Relaxed structures from a DFT study of Ca on Al's site next to a vacancy of N in AlN (P63mc)

They can include metastable forms and reference structures, such as a clean host or a free molecule. Learned potentials proposed many of the starting structures, and made any amorphous part.

A periodic cell (Al79CaN79, charge -2), relaxed in HSE06:
159
Lattice="-12.4285 0 0 6.2142 -5.3817 9.9579 -1.5536 13.4542 0" pbc="T T T"
Al -1.546 4.482 0.009
Al -12.438 7.175 0.012
Al -6.241 7.163 0.001
Al -10.915 9.866 0.003
Al -12.457 12.527 -0.001
Al -2.998 7.253 0.173
N -10.869 -0.893 1.902
N -7.771 -0.902 1.896
N -4.665 -0.891 1.907
N -1.552 -0.89 1.912
N -9.319 1.79 1.888
N -6.221 1.785 1.886
N -3.108 1.794 1.899
N 0.01 1.788 1.9
N -10.872 4.483 1.893
N -7.772 4.476 1.895
N -4.667 4.469 1.895
N -1.536 4.456 1.908
N -9.325 7.178 1.891
N -6.212 7.164 1.907
N 0.001 7.166 1.918
N -10.876 9.866 1.905
N -7.773 9.862 1.905
N -1.518 9.885 1.943
N -3.099 7.043 2.074
N -4.663 9.859 2.156
Al -3.082 8.923 2.446
Al -10.868 0.89 2.482
Al -7.768 0.89 2.478
Al -4.662 0.895 2.484
Al -1.553 0.896 2.487
Al -9.325 3.583 2.478
Al -6.212 3.573 2.465
Al -3.108 3.588 2.488
Al 0.012 3.573 2.491
Al -4.682 6.245 2.538
Al -1.527 6.233 2.547
Al -10.87 6.278 2.489
Al -7.77 6.284 2.468
Al -9.323 8.973 2.486
Al -6.214 8.964 2.526
Al -0.003 8.974 2.502
Al -10.88 11.657 2.49
Al -7.763 11.655 2.484
Al -4.66 11.654 2.518
Al -1.551 11.656 2.49
N -6.2 3.57 4.35
N -9.32 -1.789 4.396
N -6.215 -1.791 4.393
N -3.106 -1.76 4.428
N 0.006 -1.778 4.406
N -7.766 0.897 4.375
N -4.661 0.902 4.389
N -1.552 0.905 4.388
N 1.564 0.9 4.378
N -9.324 3.593 4.369
N -3.109 3.585 4.386
N 0.004 3.578 4.385
N -7.775 6.288 4.351
N -4.69 6.262 4.435
N -1.526 6.257 4.429
N 1.561 6.28 4.385
N -6.247 8.946 4.433
N -3.074 8.946 4.414
N -9.327 8.977 4.387
N 0.014 8.969 4.403
Al -7.746 4.494 4.906
Al -4.651 9.855 4.904
Al -7.767 -0.89 4.982
Al -4.662 -0.891 4.987
Al -1.549 -0.888 4.989
Al 1.558 -0.885 4.991
Al -9.315 1.805 4.972
Al -6.216 1.793 4.972
Al -3.105 1.795 4.981
Al 0.01 1.785 4.972
Al -4.668 4.472 4.99
Al -1.552 4.472 4.985
Al 1.55 4.488 4.989
Al -9.313 7.178 4.969
Al -6.238 7.162 5.012
Al -3.104 7.162 4.967
Al 0.009 7.177 4.99
Al -7.775 9.867 4.99
Al -1.55 9.866 4.973
Al 1.555 9.869 4.987
N -7.68 4.521 6.748
N -6.218 -3.574 6.887
N -3.111 -3.59 6.853
N 0.005 -3.569 6.883
N 3.111 -3.577 6.889
N -7.766 -0.883 6.882
N -4.665 -0.89 6.887
N -1.551 -0.893 6.887
N 1.567 -0.868 6.897
N -6.212 1.792 6.87
N -3.103 1.793 6.884
N 0.007 1.772 6.857
N 3.127 1.823 6.853
N -4.655 4.474 6.881
N -1.58 4.487 6.863
N 1.517 4.502 6.874
N -9.302 7.189 6.853
N -6.231 7.169 6.908
N -3.113 7.169 6.882
N -0.014 7.196 6.87
Al -3.107 -1.804 7.447
Al 3.199 3.676 7.448
Al -3.111 8.972 7.44
Al -6.217 -1.785 7.473
Al 0.01 -1.776 7.469
Al 3.113 -1.78 7.477
Al -7.776 0.921 7.487
Al -4.663 0.902 7.473
Al -1.546 0.898 7.477
Al 1.588 0.949 7.491
Al -6.218 3.592 7.456
Al -3.112 3.589 7.483
Al -0.042 3.57 7.451
Al -7.789 6.242 7.497
Al -4.669 6.273 7.466
Al -1.553 6.278 7.463
Al 1.559 6.32 7.471
Al -6.214 8.967 7.456
Al -0.003 8.978 7.475
Al 3.112 8.97 7.478
N -0.22 3.465 9.282
N 1.548 6.53 9.3
N -4.664 -4.498 9.365
N -1.557 -4.481 9.354
N 1.529 -4.435 9.371
N 4.684 -4.437 9.374
N -6.204 -1.788 9.371
N -3.114 -1.81 9.358
N 0.008 -1.763 9.37
N 3.11 -1.779 9.376
N -4.664 0.895 9.371
N -1.577 0.859 9.374
N 4.675 0.875 9.381
N 1.604 0.974 9.398
N -6.218 3.567 9.351
N -3.164 3.593 9.376
N -7.797 6.232 9.401
N -4.672 6.277 9.37
N -1.561 6.282 9.368
Ca 1.724 4.375 9.825
Al -3.114 -3.602 9.944
Al -0.011 -3.566 9.944
Al -4.656 -0.894 9.95
Al -3.113 1.8 9.949
Al 4.544 4.289 9.925
Al -3.114 7.173 9.946
Al -6.199 -3.578 9.957
Al 3.105 -3.58 9.953
Al -1.566 -0.911 9.951
Al 1.571 -0.849 9.957
Al -1.585 4.469 9.95
Al -0.004 7.212 9.951
Al 3.107 7.212 9.956

A periodic cell (Al79CaN79, charge +2), relaxed in HSE06:
159
Lattice="-12.4285 0 0 6.2142 -5.3817 9.9579 -1.5536 13.4542 0" pbc="T T T"
Al -9.318 1.819 0.014
Al -6.214 1.791 0.039
Al -3.125 1.817 0.012
Al -10.873 4.489 0
Al -4.662 4.487 0.04
Al -1.551 4.491 0.012
Al -9.319 7.177 0.002
Al -6.23 7.181 0.014
Al -3.12 7.155 0.011
Al -7.772 9.864 0
Al -9.305 12.557 0.006
Al -6.24 12.558 -0.001
Al -1.551 11.656 1.713
N -10.853 -0.881 1.867
N -7.771 -0.898 1.902
N -4.678 -0.887 1.878
N -1.573 -0.882 1.925
N -9.323 1.795 1.914
N -6.22 1.791 1.925
N -3.128 1.81 1.886
N 0.011 1.81 1.874
N -10.874 4.491 1.9
N -7.767 4.488 1.898
N -4.666 4.488 1.924
N -1.557 4.487 1.908
N -9.321 7.182 1.906
N -6.22 7.175 1.909
N -3.115 7.172 1.911
N 0 7.173 1.902
N -4.667 9.849 1.875
N -1.557 9.835 1.867
N -10.88 9.869 1.901
N -7.77 9.868 1.904
Al -10.885 0.914 2.463
Al -7.771 0.896 2.492
Al -4.662 0.897 2.5
Al -1.561 0.969 2.482
Al -9.317 3.603 2.478
Al -6.224 3.591 2.5
Al -3.114 3.595 2.507
Al 0.004 3.603 2.489
Al -10.864 6.279 2.481
Al -7.771 6.276 2.491
Al -4.679 6.277 2.497
Al -1.556 6.277 2.484
Al -9.318 8.967 2.491
Al -6.223 8.96 2.496
Al -3.127 8.966 2.462
Al 0.007 8.962 2.461
Al -4.719 11.633 2.48
Al -10.869 11.657 2.465
Al -7.765 11.659 2.488
N -3.232 -1.895 4.321
N -1.536 1.073 4.324
N -9.3 -1.802 4.375
N -6.212 -1.803 4.383
N -7.784 0.889 4.398
N -4.658 0.893 4.393
N 1.542 0.914 4.378
N -9.314 3.612 4.391
N -6.23 3.583 4.407
N -3.124 3.614 4.398
N 0.02 3.637 4.387
N -7.776 6.272 4.405
N -4.694 6.27 4.401
N -1.558 6.3 4.393
N 1.583 6.281 4.389
N -6.238 8.927 4.401
N -9.328 8.97 4.401
N -3.125 8.967 4.376
N 0.021 8.95 4.373
Ca -1.249 -1.06 4.766
Al -7.693 -0.899 4.977
Al -4.64 -0.909 4.974
Al -6.205 1.787 4.98
Al -3.097 1.804 4.976
Al -9.291 1.857 4.97
Al -0.023 1.861 4.985
Al -7.764 4.495 4.998
Al -4.674 4.473 4.983
Al -1.561 4.485 4.976
Al 1.565 4.498 4.98
Al -3.154 7.117 4.971
Al 0.04 7.11 4.968
Al -9.306 7.178 4.993
Al -6.239 7.159 5.003
Al -7.766 9.864 4.975
Al -4.719 9.855 4.983
Al 1.567 9.86 4.993
Al 1.989 -0.652 5.149
Al -1.546 9.365 5.145
N -6.219 -3.579 6.877
N -3.109 -3.589 6.879
N 0.002 -3.583 6.882
N 3.102 -3.583 6.883
N -7.783 -0.899 6.87
N -4.657 -0.899 6.877
N 1.549 -0.902 6.885
N -6.219 1.785 6.878
N -3.105 1.794 6.88
N -0.001 1.804 6.88
N 3.092 1.779 6.865
N -7.773 4.49 6.926
N -4.661 4.484 6.882
N -1.558 4.494 6.873
N 1.549 4.49 6.879
N -9.316 7.175 6.918
N -6.229 7.168 6.93
N -3.106 7.194 6.865
N -0.005 7.191 6.864
N -1.522 -0.912 7.016
Al -6.204 -1.783 7.467
Al -3.093 -1.779 7.475
Al -0.01 -1.788 7.547
Al 3.131 -1.81 7.513
Al -7.769 0.898 7.471
Al -4.651 0.893 7.463
Al -1.558 0.885 7.476
Al 1.526 0.933 7.508
Al -6.201 3.573 7.457
Al -3.104 3.58 7.466
Al -0.013 3.595 7.469
Al 3.088 3.579 7.458
Al -7.776 6.277 7.511
Al -4.653 6.269 7.459
Al -1.559 6.277 7.463
Al 1.543 6.275 7.463
Al -6.219 8.989 7.459
Al -3.149 8.971 7.508
Al 0.029 8.963 7.508
Al 3.114 8.983 7.464
N -4.656 -4.455 9.355
N -1.553 -4.48 9.386
N 1.548 -4.482 9.375
N 4.647 -4.455 9.362
N -6.221 -1.779 9.362
N -3.115 -1.794 9.385
N 0.024 -1.81 9.413
N 3.102 -1.779 9.381
N -4.656 0.896 9.367
N -1.554 0.912 9.384
N 1.541 0.89 9.384
N 4.653 0.9 9.371
N -6.197 3.569 9.358
N -3.107 3.59 9.369
N -0.009 3.588 9.364
N 3.082 3.561 9.352
N -4.636 6.274 9.357
N -1.559 6.278 9.358
N 1.527 6.277 9.36
N -7.779 6.281 9.549
Al -6.213 -3.562 9.945
Al -1.555 -0.888 9.942
Al 4.655 4.371 9.888
Al 1.534 4.473 9.946
Al -6.124 7.234 9.889
Al 3.003 7.238 9.924
Al -6.203 1.772 9.953
Al -4.649 4.477 9.95

A periodic cell (Al79CaN79, charge +1, net moment 1 μB), relaxed in HSE06:
159
Lattice="-12.4285 0 0 6.2142 -5.3817 9.9579 -1.5536 13.4542 0" pbc="T T T"
Al -9.313 1.807 0.012
Al -6.208 1.789 0.028
Al -3.12 1.813 0
Al -10.87 4.487 0.005
Al -4.655 4.488 0.03
Al -1.548 4.488 0.007
Al -9.315 7.177 0.005
Al -6.218 7.179 0.012
Al -3.113 7.158 0.006
Al -7.764 9.864 0
N -10.837 -0.883 1.864
N -7.765 -0.897 1.895
N -4.678 -0.885 1.873
N -1.569 -0.884 1.94
N -9.321 1.789 1.913
N -6.216 1.791 1.919
N -3.128 1.811 1.878
N 0.019 1.807 1.872
N -10.868 4.49 1.905
N -7.765 4.484 1.896
N -4.66 4.493 1.92
N -1.552 4.484 1.905
N -9.317 7.178 1.908
N -6.212 7.173 1.909
N -3.106 7.174 1.909
N 0.008 7.168 1.899
N -4.659 9.845 1.873
N -1.544 9.824 1.865
N -10.869 9.865 1.895
N -7.762 9.868 1.903
Al -1.535 11.648 1.867
Al -10.88 0.907 2.476
Al -7.765 0.895 2.494
Al -4.659 0.898 2.496
Al -1.559 0.977 2.479
Al -9.314 3.593 2.484
Al -6.218 3.591 2.495
Al -3.11 3.596 2.504
Al 0.009 3.599 2.492
Al -10.861 6.277 2.491
Al -7.765 6.272 2.49
Al -4.666 6.282 2.502
Al -1.549 6.276 2.488
Al -9.309 8.965 2.492
Al -6.216 8.959 2.497
Al -3.116 8.967 2.474
Al 0.022 8.954 2.47
Al -4.725 11.629 2.477
Al -10.855 11.652 2.472
Al -7.765 11.662 2.492
N -3.281 -1.907 4.311
N -1.546 1.116 4.312
N -9.289 -1.811 4.374
N -6.236 -1.797 4.388
N -7.774 0.893 4.395
N -4.657 0.897 4.391
N 1.532 0.876 4.385
N -9.317 3.585 4.396
N -6.22 3.589 4.402
N -3.125 3.626 4.395
N 0.027 3.636 4.389
N -7.77 6.263 4.402
N -4.668 6.292 4.405
N -1.549 6.294 4.391
N 1.579 6.283 4.396
N -6.235 8.924 4.4
N 0.039 8.943 4.374
N -9.313 8.962 4.397
N -3.094 8.998 4.383
Ca -1.339 -1.013 4.796
Al -7.735 -0.893 4.985
Al -4.667 -0.909 4.974
Al -9.313 1.805 4.977
Al -6.207 1.791 4.977
Al -3.103 1.822 4.976
Al -0.014 1.855 4.981
Al -7.766 4.481 4.994
Al -4.667 4.492 4.982
Al -1.555 4.488 4.973
Al 1.57 4.496 4.982
Al 0.026 7.137 4.978
Al -9.304 7.173 4.992
Al -6.23 7.156 5
Al -3.113 7.164 4.977
Al -1.5 9.654 5.046
Al -7.761 9.868 4.975
Al -4.71 9.851 4.978
Al 1.58 9.854 4.985
Al 1.759 -0.833 5.05
N -6.212 -3.583 6.879
N -3.103 -3.59 6.877
N 0.012 -3.587 6.882
N 3.111 -3.586 6.879
N -7.771 -0.898 6.879
N -4.656 -0.899 6.879
N 1.558 -0.905 6.886
N -6.213 1.787 6.878
N -3.102 1.796 6.882
N 0.004 1.8 6.879
N 3.102 1.782 6.872
N -7.767 4.488 6.917
N -4.656 4.486 6.881
N -1.551 4.489 6.873
N 1.557 4.487 6.883
N -9.309 7.173 6.913
N -6.223 7.166 6.921
N -3.101 7.187 6.872
N 0.006 7.18 6.874
N -1.529 -0.908 7.05
Al -6.203 -1.785 7.467
Al -3.095 -1.785 7.485
Al 0.001 -1.793 7.536
Al 3.126 -1.801 7.493
Al -7.765 0.896 7.47
Al -4.648 0.893 7.463
Al -1.553 0.889 7.486
Al 1.542 0.912 7.485
Al -6.198 3.575 7.457
Al -3.1 3.583 7.466
Al -0.004 3.59 7.467
Al 3.097 3.575 7.458
Al -7.769 6.275 7.508
Al -4.646 6.273 7.458
Al -1.552 6.277 7.462
Al 1.552 6.274 7.467
Al -6.21 8.983 7.458
Al -3.121 8.973 7.483
Al 0.021 8.963 7.486
Al 3.117 8.979 7.466
N -4.652 -4.466 9.354
N -1.548 -4.481 9.376
N 1.554 -4.484 9.365
N 4.656 -4.465 9.368
N -6.215 -1.783 9.364
N -3.117 -1.801 9.393
N 0.028 -1.809 9.414
N 3.109 -1.782 9.373
N -4.651 0.894 9.368
N -1.549 0.916 9.393
N 1.549 0.892 9.376
N 4.661 0.899 9.372
N -6.193 3.572 9.358
N -3.101 3.589 9.369
N -0.002 3.587 9.364
N 3.095 3.566 9.353
N -4.636 6.274 9.356
N -1.553 6.276 9.357
N 1.542 6.276 9.367
N -7.772 6.278 9.518
Al -6.205 -3.569 9.944
Al -1.551 -0.892 9.935
Al 4.663 4.394 9.897
Al -4.645 4.478 9.948
Al 1.546 4.472 9.944
Al -6.139 7.218 9.897
Al -0.017 7.178 9.95
Al 3.035 7.221 9.939
Al -6.2 1.775 9.954
Al -3.089 7.177 9.956

A periodic cell (Al79CaN79), relaxed in HSE06:
159
Lattice="-12.4285 0 0 6.2142 -5.3817 9.9579 -1.5536 13.4542 0" pbc="T T T"
Al -9.322 1.788 0.009
Al -6.208 1.785 0.02
Al -10.881 4.485 0.008
Al -4.652 4.486 0.02
Al -1.554 4.483 -0.001
Al -9.323 7.182 0.007
Al -6.211 7.181 0.007
Al -3.106 12.558 0.033
N -10.845 -0.899 1.884
N -7.759 -0.896 1.887
N -4.672 -0.886 1.871
N -9.32 1.782 1.909
N -6.215 1.788 1.913
N -3.126 1.806 1.873
N 0.02 1.806 1.874
N -10.873 4.488 1.904
N -7.768 4.48 1.886
N -4.658 4.493 1.911
N -1.554 4.482 1.901
N -9.32 7.178 1.906
N -6.209 7.172 1.903
N -3.104 7.174 1.9
N 0.007 7.164 1.893
N -4.657 9.844 1.873
N -1.536 9.835 1.885
N -10.864 9.861 1.89
N -7.759 9.868 1.897
N -1.532 -0.907 1.989
Al -1.489 11.62 2.389
Al -10.88 0.899 2.48
Al -7.765 0.892 2.493
Al -4.657 0.896 2.493
Al -1.555 0.964 2.482
Al -9.318 3.586 2.477
Al -6.218 3.59 2.482
Al -3.111 3.592 2.499
Al 0.006 3.595 2.492
Al -10.866 6.275 2.49
Al -7.766 6.269 2.478
Al -4.66 6.283 2.496
Al -1.55 6.276 2.486
Al 0.027 8.947 2.473
Al -9.308 8.966 2.487
Al -6.213 8.961 2.492
Al -3.111 8.967 2.477
Al -4.713 11.629 2.482
Al -10.846 11.65 2.472
Al -7.762 11.662 2.489
N -3.318 -1.917 4.311
N -1.557 1.149 4.311
N -9.293 -1.815 4.372
N -6.255 -1.796 4.387
N -7.776 0.894 4.392
N -4.662 0.898 4.393
N 1.524 0.866 4.385
N -9.324 3.575 4.387
N -6.218 3.59 4.389
N -3.131 3.636 4.392
N 0.026 3.64 4.39
N -7.772 6.258 4.386
N -4.661 6.298 4.396
N -1.55 6.294 4.387
N 1.571 6.283 4.39
N -6.241 8.923 4.391
N 0.041 8.942 4.374
N -9.31 8.961 4.387
N -3.093 9.005 4.382
Ca -1.435 -0.961 4.88
Al -7.765 -0.894 4.983
Al -4.692 -0.912 4.975
Al 1.622 -0.93 4.961
Al -9.33 1.785 4.973
Al -6.214 1.794 4.974
Al -3.114 1.839 4.976
Al -0.01 1.855 4.974
Al -7.772 4.473 4.977
Al -4.672 4.503 4.979
Al -1.556 4.493 4.971
Al 1.571 4.499 4.981
Al -9.308 7.172 4.977
Al -6.23 7.156 4.984
Al -3.103 7.187 4.975
Al 0.017 7.154 4.979
Al -4.711 9.844 4.973
Al -1.486 9.816 4.956
Al -7.765 9.867 4.975
Al 1.581 9.851 4.977
N 0.008 -3.571 6.85
N -6.215 -3.588 6.882
N -3.111 -3.59 6.878
N 3.115 -3.591 6.876
N -7.776 -0.897 6.878
N -4.666 -0.899 6.882
N 1.54 -0.912 6.854
N -6.217 1.792 6.877
N -3.109 1.801 6.883
N -0.002 1.8 6.878
N 3.099 1.784 6.872
N -7.769 4.48 6.884
N -4.663 4.49 6.88
N -1.553 4.49 6.873
N 1.56 4.49 6.884
N -9.315 7.174 6.883
N -6.219 7.168 6.889
N -3.102 7.186 6.872
N 0.008 7.176 6.878
N -1.549 -0.9 7.114
Al -6.216 -1.791 7.467
Al -3.115 -1.794 7.504
Al 0.001 -1.796 7.534
Al 3.108 -1.797 7.467
Al -7.77 0.896 7.465
Al -4.656 0.895 7.463
Al -1.558 0.904 7.504
Al 1.54 0.895 7.459
Al -6.21 3.584 7.461
Al -3.106 3.591 7.465
Al -0.001 3.592 7.464
Al 3.105 3.579 7.461
Al -7.77 6.273 7.477
Al -4.656 6.282 7.461
Al -1.552 6.28 7.46
Al 1.563 6.281 7.476
Al -6.214 8.968 7.464
Al -3.109 8.982 7.459
Al 0.006 8.971 7.461
Al 3.114 8.964 7.475
N -4.658 -4.489 9.362
N -1.547 -4.479 9.362
N 1.551 -4.484 9.351
N 4.661 -4.492 9.382
N -6.22 -1.79 9.364
N -3.133 -1.811 9.405
N 0.029 -1.811 9.416
N 3.107 -1.789 9.36
N -4.657 0.896 9.368
N -1.553 0.925 9.405
N 1.552 0.891 9.363
N 4.66 0.896 9.366
N -6.206 3.583 9.363
N -3.103 3.593 9.366
N 0.002 3.591 9.361
N 3.11 3.578 9.36
N -7.769 6.274 9.393
N -4.651 6.279 9.361
N -1.55 6.278 9.356
N 1.565 6.283 9.382
Al -6.207 -3.581 9.946
Al 3.099 -3.583 9.947
Al -1.556 -0.896 9.919
Al -6.209 1.786 9.95
Al -4.652 4.484 9.946
Al 1.555 4.477 9.944
Al 4.665 4.464 9.933
Al -6.199 7.178 9.933
Al -3.097 7.179 9.947
Al -0.003 7.179 9.944
Al 3.105 1.786 9.954
Al -1.548 4.486 9.954

A periodic cell (Al79CaN79), relaxed in HSE06:
159
Lattice="-12.4285 0 0 6.2142 -5.3817 9.9579 -1.5536 13.4542 0" pbc="T T T"
Al -12.413 1.809 0.005
Al -9.328 1.782 0.001
Al -6.228 1.813 0.002
Al -10.864 4.482 0.001
Al -7.785 4.465 0.007
Al -1.538 4.464 0.003
Al -12.403 7.161 0
Al -10.874 9.87 0.006
Al -6.223 12.603 -0.001
N -10.885 -0.906 1.895
N -7.773 -0.899 1.901
N -4.665 -0.889 1.907
N -1.557 -0.89 1.902
N -9.325 1.79 1.908
N -6.218 1.8 1.904
N -3.108 1.799 1.897
N 0.004 1.8 1.908
N -10.87 4.484 1.906
N -7.775 4.477 1.912
N -4.658 4.496 1.896
N -1.548 4.486 1.902
N -9.324 7.176 1.905
N -6.22 7.174 1.901
N -3.101 7.193 1.873
N 0.006 7.173 1.899
N -10.885 9.867 1.902
N -7.775 9.865 1.906
N -1.569 9.852 1.878
N -4.658 9.864 2.138
Al -10.879 0.889 2.485
Al -7.765 0.894 2.485
Al -4.661 0.9 2.488
Al -1.556 0.902 2.488
Al -9.326 3.583 2.501
Al -6.211 3.592 2.485
Al -3.107 3.59 2.483
Al 0.007 3.591 2.499
Al -10.87 6.274 2.498
Al -7.769 6.278 2.487
Al -4.664 6.291 2.482
Al -1.549 6.28 2.485
Al -9.325 8.973 2.49
Al -6.224 8.97 2.528
Al -0.001 8.967 2.491
Al -10.879 11.66 2.489
Al -7.765 11.659 2.487
Al -4.667 11.668 2.528
Al -1.569 11.659 2.483
Al -3.108 8.968 2.558
N -9.324 -1.794 4.39
N -6.212 -1.794 4.391
N -3.108 -1.765 4.428
N -0.004 -1.799 4.386
N -7.761 0.893 4.387
N -4.659 0.903 4.39
N -1.553 0.901 4.385
N 1.554 0.888 4.383
N -9.324 3.584 4.417
N -6.207 3.589 4.385
N -3.106 3.588 4.379
N 0.01 3.592 4.405
N -7.767 6.275 4.386
N -4.656 6.285 4.385
N -1.558 6.28 4.375
N 1.552 6.272 4.406
N -9.329 8.974 4.387
N -6.242 8.953 4.429
N -3.08 8.953 4.439
N -0.002 8.975 4.383
Al -4.665 9.867 4.942
Al -7.765 -0.905 4.973
Al -4.664 -0.889 4.989
Al -1.552 -0.891 4.989
Al 1.55 -0.904 4.978
Al -9.319 1.773 4.957
Al -6.208 1.794 4.97
Al -3.104 1.796 4.977
Al 0 1.786 4.968
Al -7.755 4.487 4.957
Al -4.653 4.489 4.97
Al -1.558 4.489 4.968
Al 1.553 4.486 5.015
Al -9.316 7.183 4.97
Al -6.216 7.17 4.99
Al -3.103 7.167 5.002
Al -0.01 7.181 4.971
Al -7.776 9.867 4.989
Al -1.547 9.868 5.002
Al 1.551 9.865 4.981
N -6.214 -3.584 6.885
N -3.11 -3.592 6.868
N 0 -3.579 6.893
N 3.105 -3.59 6.882
N -7.763 -0.908 6.875
N -4.662 -0.894 6.887
N -1.551 -0.9 6.885
N 1.555 -0.898 6.882
N -6.205 1.79 6.872
N -3.101 1.796 6.879
N 0.002 1.772 6.854
N 3.123 1.763 6.866
N -7.739 4.483 6.866
N -4.654 4.486 6.869
N -1.566 4.497 6.852
N -9.303 7.188 6.856
N -6.215 7.164 6.891
N -3.11 7.17 6.895
N -0.021 7.188 6.854
N 1.574 4.475 6.971
Al 3.17 3.548 7.37
Al -6.207 -1.797 7.472
Al -3.107 -1.803 7.459
Al -0.002 -1.789 7.477
Al 3.108 -1.796 7.468
Al -7.743 0.875 7.454
Al -4.649 0.894 7.469
Al -1.554 0.889 7.474
Al 1.548 0.895 7.458
Al -6.187 3.579 7.453
Al -3.104 3.591 7.471
Al -0.054 3.557 7.463
Al -7.774 6.281 7.461
Al -4.66 6.274 7.474
Al -1.552 6.278 7.475
Al 1.55 6.346 7.464
Al -6.212 8.968 7.459
Al -3.112 8.972 7.464
Al -0.006 8.974 7.48
Al 3.111 8.977 7.474
N -0.213 3.465 9.293
N 1.548 6.532 9.293
N -4.666 -4.497 9.368
N -1.559 -4.482 9.371
N 1.527 -4.436 9.373
N 4.685 -4.432 9.371
N -6.199 -1.789 9.372
N -3.114 -1.814 9.368
N -0.002 -1.774 9.377
N 3.109 -1.778 9.369
N -4.651 0.889 9.368
N -1.583 0.851 9.372
N 1.566 0.933 9.364
N 4.7 0.87 9.355
N -6.187 3.568 9.353
N -3.15 3.587 9.368
N -7.799 6.249 9.367
N -4.671 6.277 9.373
N -1.556 6.281 9.374
Al 3.172 1.744 9.938
Ca 1.67 4.422 9.862
Al 4.727 4.452 9.942
Al 3.102 -3.579 9.953
Al 1.556 -0.885 9.957
Al -3.106 1.795 9.957
Al -0.052 1.772 9.955
Al -1.587 4.471 9.956
Al -6.225 7.167 9.955
Al -3.109 7.176 9.956
Al 3.095 7.237 9.956

A periodic cell (Al79CaN79, charge -1, net moment 1 μB), relaxed in HSE06:
159
Lattice="-12.4285 0 0 6.2142 -5.3817 9.9579 -1.5536 13.4542 0" pbc="T T T"
Al -12.413 1.805 0.002
Al -7.781 4.469 0.001
Al -4.648 4.518 0
Al -1.542 4.474 0.007
Al -12.419 7.167 0.005
Al -6.25 7.16 -0.001
Al -10.895 9.868 0.004
Al -3.013 7.201 0.083
N -10.878 -0.902 1.9
N -7.772 -0.9 1.9
N -4.664 -0.892 1.908
N -1.554 -0.892 1.906
N -9.322 1.79 1.898
N -6.219 1.792 1.896
N -3.107 1.795 1.898
N 0.008 1.792 1.904
N -10.871 4.483 1.899
N -7.772 4.477 1.904
N -4.661 4.483 1.897
N -1.542 4.47 1.906
N -9.324 7.177 1.898
N -6.214 7.169 1.905
N 0.003 7.17 1.908
N -10.882 9.866 1.904
N -7.773 9.863 1.906
N -1.548 9.862 1.911
N -3.097 7.117 1.986
N -4.656 9.858 2.142
Al -10.873 0.888 2.485
Al -7.767 0.892 2.483
Al -4.661 0.897 2.487
Al -1.554 0.896 2.487
Al -9.325 3.583 2.489
Al -6.21 3.583 2.475
Al -3.107 3.587 2.486
Al 0.009 3.581 2.494
Al -10.87 6.277 2.492
Al -7.768 6.281 2.478
Al -4.671 6.268 2.514
Al -1.538 6.255 2.52
Al -3.097 8.945 2.523
Al -9.324 8.973 2.488
Al -6.216 8.967 2.525
Al -0.003 8.969 2.496
Al -10.88 11.658 2.49
Al -7.764 11.657 2.486
Al -4.663 11.657 2.522
Al -1.561 11.653 2.486
N -9.322 -1.791 4.394
N -6.214 -1.792 4.393
N -3.107 -1.764 4.428
N 0.002 -1.789 4.397
N -7.765 0.897 4.383
N -4.66 0.902 4.39
N -1.552 0.901 4.387
N 1.561 0.895 4.382
N -9.325 3.591 4.391
N -6.203 3.58 4.367
N -3.108 3.586 4.383
N 0.005 3.584 4.392
N -7.77 6.283 4.368
N -4.672 6.274 4.413
N -1.542 6.268 4.405
N 1.556 6.279 4.392
N -9.328 8.976 4.387
N -6.243 8.951 4.431
N -3.078 8.951 4.435
N 0.005 8.973 4.393
Al -7.75 4.491 4.93
Al -4.66 9.862 4.93
Al -7.766 -0.896 4.979
Al -4.663 -0.89 4.988
Al -1.551 -0.89 4.989
Al 1.554 -0.893 4.986
Al -9.317 1.793 4.968
Al -6.212 1.794 4.971
Al -3.104 1.795 4.979
Al 0.005 1.786 4.97
Al -4.659 4.48 4.981
Al -1.555 4.48 4.977
Al 1.548 4.489 4.995
Al -9.314 7.181 4.968
Al -6.227 7.167 5.001
Al -3.103 7.164 4.99
Al -0.001 7.18 4.981
Al -7.775 9.868 4.99
Al -1.547 9.869 4.993
Al 1.553 9.868 4.984
N -7.708 4.503 6.802
N -6.216 -3.578 6.886
N -3.111 -3.591 6.864
N 0.003 -3.572 6.891
N 3.108 -3.582 6.886
N -7.765 -0.892 6.88
N -4.663 -0.892 6.887
N -1.55 -0.896 6.886
N 1.563 -0.879 6.891
N -6.208 1.791 6.871
N -3.101 1.794 6.882
N 0.005 1.773 6.856
N 3.126 1.807 6.865
N -4.653 4.481 6.875
N -1.575 4.493 6.857
N 1.535 4.494 6.905
N -9.302 7.189 6.854
N -6.223 7.167 6.9
N -3.112 7.171 6.891
N -0.018 7.195 6.862
Al 3.175 3.63 7.402
Al -6.213 -1.79 7.473
Al -3.107 -1.802 7.455
Al 0.006 -1.78 7.475
Al 3.111 -1.787 7.474
Al -7.761 0.902 7.473
Al -4.656 0.898 7.471
Al -1.549 0.894 7.476
Al 1.571 0.928 7.479
Al -6.201 3.586 7.453
Al -3.108 3.59 7.478
Al -0.05 3.565 7.454
Al -7.781 6.262 7.478
Al -4.665 6.274 7.471
Al -1.552 6.279 7.47
Al 1.552 6.334 7.465
Al -6.214 8.968 7.459
Al -3.111 8.973 7.455
Al -0.003 8.977 7.48
Al 3.111 8.973 7.476
N -0.214 3.467 9.286
N 1.547 6.529 9.294
N -4.666 -4.501 9.368
N -1.557 -4.48 9.364
N 1.529 -4.436 9.374
N 4.685 -4.437 9.373
N -6.201 -1.789 9.372
N -3.113 -1.812 9.364
N 0.006 -1.766 9.376
N 3.11 -1.779 9.373
N -4.656 0.892 9.37
N -1.577 0.856 9.374
N 4.689 0.872 9.371
N 1.593 0.959 9.385
N -6.204 3.567 9.351
N -3.156 3.59 9.373
N -7.798 6.231 9.385
N -4.671 6.277 9.372
N -1.559 6.282 9.372
Ca 1.708 4.393 9.835
Al 4.629 4.363 9.934
Al -3.114 -3.602 9.952
Al -0.011 -3.566 9.954
Al 3.104 -3.58 9.954
Al -4.652 -0.897 9.955
Al -3.107 1.798 9.953
Al -1.584 4.47 9.953
Al -6.236 7.151 9.957
Al -3.111 7.175 9.952
Al -0.005 7.215 9.955
Al 3.101 7.221 9.954
